Computed values

Formula, Space group, Functional, Remark, ΔE_f [eV/atom]
MnAu5Ni6, "Pmm2, No. 25", GGA-PBEsol, doubtful, 0.1
ordered InSb0.25P0.75, "P-43m, No. 215", WC, doubtful: it includes the strain energy of another functional's geometry, -0.1
Zn3Al3Ga2, "R-3m, No. 166", WC, -, 0.0
TaIrCo, "P63/mmc, No. 194", HSE, -, -0.4
InGa7Sb8, Fmm2, GGA-PBEsol, -, -0.1
Ag2Sn2SiGeSe8, "C2, No. 5", LDA, doubtful: it includes the strain energy of another functional's geometry, -0.2
Zn2AlGa3Se4S4, "P222, No. 16", GGA-PBEsol, -, -0.7
rhombohedral perovskite BiAlO3, -, r²SCAN, doubtful: it includes the strain energy of another functional's geometry, -2.3